compound & symmetry & system & method & remark & result \\
\hline
wurtzite GaN containing 8.33 at.% boron relative to total cations & - & (0001) film, ε$_{xx}$ = ε$_{yy}$ = 0%, single SQS cell (Ga$_{44}$B$_{4}$N$_{48}$) & PBEsol & not checked against measurements & longitudinal wave velocity along the c axis at constant electric displacement 8.14 km s⁻¹ \\
4H-silicon carbide & - & hydrogen interstitial neighboring magnesium on the silicon site, 4H polytype, charge +1, spin 1, on the quasi-cubic site of Si, about Cs symmetry, nucleus: Si with 4 C at 1.86 to 1.88 Å, 1.86 Å from the atom with the most spin, mean of 2 alike & PBEsol on HSE06 geometries & - & site spin magnetisation (Voronoi-cell integration) 0.009 electrons \\
TaF5 adsorbed on bare W(110) & - & coverage 0.88 per nm², intact & rev-vdW-DF2 & at best metastable, as a reacted form is lower in r2SCAN+rVV10 & closest bonding distance of adsorbate Ta to surface W 2.80 angstrom \\
gas-phase reaction HN(CH3)2 + cyclo[CH2SiH2CH2SiH2] → CH3N(CH3)SiH2CH2SiH2CH3 & - & second reactant: a molecular model of a carbosilane ring of two Si; surface modeled: a low-k organosilicate & transition-state theory with Eckart tunneling on PW6B95-D3(BJ)//ωB97X-D3(BJ) & not checked against measurements & log10(k$_{∞}$/cm³ molecule⁻¹ s⁻¹) at 100 °C -29.2; log10(k$_{∞}$/cm³ molecule⁻¹ s⁻¹) at 200 °C -26.1; log10(k$_{∞}$/cm³ molecule⁻¹ s⁻¹) at 300 °C -24.1; log10(k$_{∞}$/cm³ molecule⁻¹ s⁻¹) at 400 °C -22.6 \\
baddeleyite-type hafnium dioxide & - & vanadium on the hafnium site, μ$_{tot}$(q = -1) = 2 μB, μ$_{tot}$(q = -2) = 3 μB & r2SCAN & from an extrapolated curve; such barriers missed their lab check, and real ones can be far lower & classical electron trapping barrier from configuration-coordinate potential energy curves, defect charge -1 before capture 0.03 eV; Marcus-theory energy barrier to electron capture, initial charge -1 0.03 eV \\
interstitial H in amorphous In-Ga-Zn-O with an In:Ga:Zn atomic ratio of 1:3:6 & - & 154-atom model no. 2 & DD-PBE0 + transition-state theory with r²SCAN prefactors & a learned potential made the glass; the activation energy is too high, to judge by measurements & log₁₀ D$_{q}$ (cm² s⁻¹), q = +1, at 100 °C -18.1; log₁₀ D$_{q}$ (cm² s⁻¹), q = +1, at 200 °C -14.4; log₁₀ D$_{q}$ (cm² s⁻¹), q = +1, at 300 °C -12.0; log₁₀ D$_{q}$ (cm² s⁻¹), q = +1, at 400 °C -10.3 \\
reaction WO$_{2}$Cl$_{2}$(g) + e⁻ → WO$_{2}$Cl⁺(g) + Cl(g) + 2e⁻ & - & - & B2GP-PLYP-D3(BJ)//ωB97X-D3(BJ) & not checked against measurements & thermochemical threshold at 0 K 13.99 eV \\
glassy Ga$_{2}$O$_{3}$ & - & O atom (neighbours Ga at 1.86 Å (which has 4 O), Ga at 1.89 Å (5 O), Ga at 1.94 Å (5 O)), non-defective cell, melt-quench realization 1, spectrum broadened by 1 eV, photon energies calibrated using the experimental ZnO peak & r²SCAN with a full core hole & not checked against measurements; a learned potential made the glass & X-ray absorption cross-section σ at O K-edge peak 1 of 3 1.38 Mb; O K-edge XANES peak height (absolute cross section, 2nd of 3 peaks) 1.15 Mb; O K-edge XANES intensity at the top of peak 3 of 3 (as a cross section) 0.48 Mb \\
amorphous Ga-Zn mixed oxide with a molar Ga-to-Zn ratio of 1:2 & - & 48 Zn atoms, defect-free quenched configuration #1 & r²SCAN with semicore states & such values missed their lab check; a learned potential made the glass & average absolute nuclear quadrupole coupling constant C_Q of ⁶⁷Zn across all sites 22.2 MHz; mean absolute ⁶⁷Zn quadrupolar coupling constant C_Q over the 41 sites coordinated by 4 O atoms 21.7 MHz; mean absolute ⁶⁷Zn quadrupolar coupling constant C_Q over the 6 sites coordinated by 5 O atoms 20.1 MHz \\
gaseous Sc(MeCp)3 & - & name: tris(methylcyclopentadienyl)scandium & ωB97M-V//ωB97X-D3(BJ) & - & Sc 3d contribution to the orbital occupied by the extra electron at the optimized anion geometry 65 %; Sc 4s contribution to the orbital occupied by the extra electron at the optimized anion geometry 10 %; C 2p contribution to the orbital occupied by the extra electron at the optimized anion geometry 10 %; portion of the geometry-optimised anion's extra-electron orbital falling outside the shells occupied in the free atoms 14 %; root-mean-square radius of the excess electron's orbital at the optimized anion geometry 1.7 angstrom \\
beta-silicon nitride & P6$_{3}$/m, hexagonal & hydrogen interstitial neighboring a hydrogen interstitial, lowest-energy configuration for each charge state & r2SCAN & the pair may not be bound; not checked against measurements & E(0/-2) - E$_{VBM}$ 4.45 eV; ∂(ε(0/-2) − E$_{VBM}$)/∂P 22 meV/GPa; pressure coefficient of E$_{C}$ − ε(0/-2) -8 meV/GPa \\
dissociation step *CCHC(CHC)CHC → *CCHCCHC + *CHC on the (0001) facet of Co & - & - & rev-vdW-DF2 & not checked against measurements & reaction energy relative to isolated adsorbed species, without coadsorbate interactions 0.24 eV \\
amorphous MoO$_{3}$ surface bearing 4.1 OH groups per square nanometer, a model of the native oxide on Mo metal & - & Hf(NO3)4 adsorbed, lateral cell area: 1.46 nm² & r²SCAN+rVV10 & one patch of a glass that a learned potential made & shortest hafnium–oxygen distance, from the molecule to the surface 2.19 angstrom; shortest oxygen–hydrogen distance, from the molecule to the surface 1.93 angstrom; maximum Hf-O bond elongation upon adsorption 5 %; total Bader charge of the adsorbed molecule -0.05 e \\
hydroxylated m-ZrO$_{2}$(-111), bridging OH coverage 4.5 nm⁻² & - & reaction [C4H11O3P]* + Ru(tmm)(CO)3 → [C4H11O3P]Ru(tmm)(CO)2* + CO (Ru(tmm)(CO)3 = tricarbonyl(trimethylenemethane)ruthenium) at a full inhibitor layer of butylphosphonic acid (bound by BuPO3H2 + OH* → PC4H10O3* + H2O; 4.5 per nm²), less one molecule per cell,, cell footprint 1.33 nm², gas pressure set to 10 Pa & transition-state theory on rev-vdW-DF2//r²SCAN+rVV10 & not checked against measurements; from a constrained structure, not a true saddle; the reference layer relaxed to a lower form; with estimated vibrations & log10 of net reaction events per site per second at 150 °C, disregarding competing reactions -24.6; log10 of net reaction events per site per second at 250 °C, disregarding competing reactions -20.0; log10 of net reaction events per site per second at 350 °C, disregarding competing reactions -16.9 \\
Cu(111) without adsorbates & - & one impact of a neutral 25 eV H atom, incident perpendicular to a 0 K slab, targeted 0.1 Å from the uppermost Cu atom, undeflected path passing 0.10 Å from a top Cu atom and 1.36 Å from one 2.1 Å below the top, at the instant of peak force on the projectile & r²SCAN+rVV10 on r²SCAN geometries & not checked against measurements; the pseudopotentials make the closest collision's repulsion too high; one trajectory, not a mean; leaves out the loss to the electrons, which may be larger & potential energy with respect to the substrate at rest and the projectile at infinite separation 24.28 eV \\
cubic scandium trialuminide & Pm-3m, cubic & bound O–vacancy pair, with the vacancy on the Sc site, & RPBE on rescaled r²SCAN geometries & not checked against measurements & log₁₀(N$_{vac}$/N$_{host}$) for a trapped O fraction of 0.5 at T = 100 °C -4.2; log₁₀(N$_{vac}$/N$_{host}$) for a trapped O fraction of 0.5 at T = 400 °C -2.7; log₁₀(N$_{vac}$/N$_{host}$) for a trapped O fraction of 0.5 at T = 800 °C -1.9 \\
Ru-site Y in amorphous Ru$_{50}$Ta$_{50}$ & - & sample mean, one value per site & r2SCAN & not checked against measurements; a learned potential made the glass; some hops end in hardly any well; only 2 sites gave a value; sites were chosen for an easy hop of the host's atom & activation barrier for a jump into an adjacent vacant Ru site 0.09 eV \\
SiH$_{3}$SiH on the Si-terminated (10-12) surface of NbSi$_{2}$ & - & - & r²SCAN+rVV10//rev-vdW-DF2 & the same calculation in rev-vdW-DF2 missed its lab check & formation energy relative to SiH$_{4}$(g) and H$_{2}$(g) -1.41 eV \\
Al_Te in free-standing monolayer 2H-MoTe$_{2}$ & - & - & rev-vdW-DF2 & not checked against measurements & formation energy when neutral (from fcc Al and solid Te) 2.12 eV \\
amorphous In-Ga-Zn oxide (In:Ga:Zn = 4:2:3) & - & O atom (neighbours Ga at 1.85 Å (which has 3 O), Zn at 2.03 Å (5 O), Zn at 2.07 Å (4 O), Zn at 2.22 Å (5 O); 3.2 Å from the defect) at an O vacancy (charge +1; the missing O was bonded to 1 In, 1 Ga and 2 Zn; nearest metals Ga at 1.9 Å, Zn at 2.2 Å, Zn at 2.2 Å, In at 2.9 Å and Ga at 3.2 Å) & LAK on r²SCAN geometries & not checked against measurements; a learned potential made the glass; this form is never the stable one in HSE06 & ¹⁷O isotropic hyperfine coupling constant -39.2 MHz; ¹⁷O hyperfine tensor eigenvalue closest to zero -23.9 MHz; ¹⁷O hyperfine tensor eigenvalue of second-largest magnitude -24.2 MHz; largest-magnitude principal value of the ¹⁷O hyperfine tensor -69.4 MHz \\
gas-phase ion-pair formation e⁻ + GeF4(SMe2) → GeF3(SMe2)⁺ + F⁻ + e⁻ & - & - & ωB97M-V//ωB97X-D3(BJ) & not checked against measurements & thermochemical threshold at 0 K 8.48 eV \\
orthorhombic YCoC$_{2}$ & Amm2, orthorhombic & structure optimized with r2SCAN, axes chosen so that c > b > a & r2SCAN & - & ⟨v$_{F}$⟩ 2.67 ×10⁵ m/s \\
CFI$_{2}$⁻ + H dissociation channel of electron attachment to an isolated CHFI$_{2}$ molecule & - & - & r²SCAN-D4//ωB97X-D3(BJ) & not checked against measurements & thermochemical threshold at 0 K 1.29 eV \\
unpassivated Rh(111) surface & - & reaction Cl* + H* → HCl (ligand's removal by adsorbed hydrogen; following HCl → Cl* + H*), 0.99 nm² slab cell & rev-vdW-DF2//r²SCAN+rVV10 & not checked against measurements; its electronic state is in doubt; r2SCAN+rVV10's magnetism here may be an artefact & reaction energy to the separated products 1.82 eV; energy of reaction to the adsorbed products (desorption not included) 1.50 eV; E$_{des}$ (product) 0.32 eV \\
non-crystalline In–Ga–Zn oxide with [In]:[Ga]:[Zn] = 2:1:1 & - & O atom (bonded to 3 In and 1 Zn; 2.90 Å from the defect) at interstitial H (charge -1; as H on metal; nearest metals Zn at 1.6 Å, In at 1.8 Å, In at 3.2 Å, In at 3.4 Å and Ga at 3.5 Å) & HSE06 on r²SCAN geometries & such values missed their lab check; a learned potential made the glass; usually not the lowest form at this charge; includes a lasting rearrangement of the glass & oxygen-17 quadrupolar coupling C_Q -2.17 MHz \\
pristine TiN (100) facet & - & N atom (bonded to 2 C and Zr, and to Ti of the surface; N-C 1.46 to 1.47 Å, N-Zr 2.33 Å, N-surface Ti 2.26 Å; one of 2 alike) of intact adsorbed ZrCp(NMe2)3, adsorbate coverage of 0.86 per nm² & r²SCAN on r²SCAN+rVV10 geometries & the hole is probably overscreened in this small cell & Q$_{Bader}$ of N (final state, incl. core-hole charge) -1.21 e; increase in the adsorbate's Bader electron population with the core hole (an overestimate of the charge transfer) 0.67 \\
gas-phase reaction Ru(EtCp)(dmpd) + H2 → Ru(EtCp)H + Hdmpd & - & dmpd: 2,4-dimethylpentadienyl & PBE0-D3(BJ) & not checked against measurements & ΔH(298 K) of reaction 274.0 kJ/mol; ΔS of reaction at T = 298 K and p = 1 bar 119 J/(mol K) \\
monoclinic HfO$_{2}$, space group P21/c, doped with aluminum (6.25% of cation sites) and containing 1.56% compensating oxygen vacancies & - & -3% biaxial strain relative to the polar phase's (001) plane, lowest-energy orientation for this phase, one Hf$_{30}$Al$_{2}$O$_{63}$ SQS cell & r2SCAN & not checked against measurements & ΔE relative to the polar Pca2_1 film -52.3 meV per formula unit \\
Si$_{2}$N$_{2}$O with an amorphous structure & - & reaction Si-N + HF → Si-F + H-N of one molecule with one Si-N bond, one bond picked for low TS energy, r = 1.73 Å, attacked Si coordination: 3 O + 1 N, leaving N coordination: 3 Si (116°, 123° to the bond) & r²SCAN+rVV10 & barely checked against measurements; a learned potential made the glass; other bonds change too; probably about 0.2 eV too low, to judge by coupled cluster on molecules; the highest of 2 saddles; the attacked bond doesn't fully break & saddle-point energy (isolated molecule + pristine glass taken as zero) 0.00 eV; activation barrier ΔE‡ referenced to the molecule's most stable precursor state at the bond 0.33 eV \\
MnP-type platinum monogermanide & - & geometry optimized at the r²SCAN level, axis convention b < a < c & r2SCAN & - & specific Sharvin conductance, (111) plane 0.426 ×10¹⁵ S/m² \\
5-fold site of α-AlF$_{3}$(01-12) & - & ligand transfer F* + SiCl2(CH3)2 → Cl* + SiFCl(CH3)2, which hands Cl to a top Al atom (originally bonded to 5 F), lateral cell area of 1.92 nm² & transition-state theory on RPBE//r²SCAN+rVV10 & r2SCAN+rVV10 missed its lab check on barriers; the products lie above the transition state & log10(rate/s⁻¹) per free site, from the gas at 1 Torr and 250 °C -7.0; log10(rate/s⁻¹) per free site, from the gas at 1 Torr and 350 °C -5.9 \\
monoclinic HZO & P2$_{1}$, monoclinic & copper on the hafnium site, chemically ordered alloy & HSE06 & a further charge may be stable; this method missed its lab check & lowest thermodynamically stable charge state -3 e \\